Calculated properties

DFT (r2SCAN) run on Y3Sn7 [Cmmm], 119Sn Mössbauer spectrum finished: average isomer shift relative to CaSnO3 or SnO2 = 2.31 mm/s
DFT (r2SCAN) run on Sn5Ti6 [Immm, #71], 119Sn Mössbauer effect finished: average isomer shift relative to CaSnO3 or SnO2 = 1.85 mm/s
DFT (r2SCAN) run on Sn2AlAu2 [Cmc21, #36], 119Sn Mössbauer effect finished: average isomer shift relative to CaSnO3 or SnO2 = 2.27 mm/s
DFT (r2SCAN) run on Sn3Pd12Ta [P4/mmm, #123], 119Sn Mössbauer effect finished: average isomer shift relative to CaSnO3 or SnO2 = 1.67 mm/s
DFT (r2SCAN) run on Sn4Au2Ag [C2/m, #12], 119Sn Mössbauer effect finished: average isomer shift relative to CaSnO3 or SnO2 = 2.41 mm/s
DFT (r2SCAN) run on Sn3Pd4Sr2Sb [P-4m2, #115], 119Sn Mössbauer effect finished: average isomer shift relative to CaSnO3 or SnO2 = 1.92 mm/s
DFT (r2SCAN) run on Sr4Pd4Sn3 [C2/c], 119Sn Mössbauer spectrum finished: average isomer shift relative to CaSnO3 or SnO2 = 1.78 mm/s
DFT (r2SCAN) run on Sn3IrV12 [Pmmm, #47], 119Sn Mössbauer effect finished: average isomer shift relative to CaSnO3 or SnO2 = 1.45 mm/s
DFT (r2SCAN) run on Remeika phase Sn13Co4La3, 119Sn Mössbauer effect finished: average isomer shift relative to CaSnO3 or SnO2 = 2.19 mm/s
r2SCAN+rVV10 run on Ba3Sn2S7 [P21/c], 119Sn Mössbauer spectrum finished: average isomer shift relative to CaSnO3 or SnO2 = 1.29 mm/s
DFT (r2SCAN) run on Sn2PdLaCa [C2/m, #12], 119Sn Mössbauer effect finished: average isomer shift relative to CaSnO3 or SnO2 = 1.87 mm/s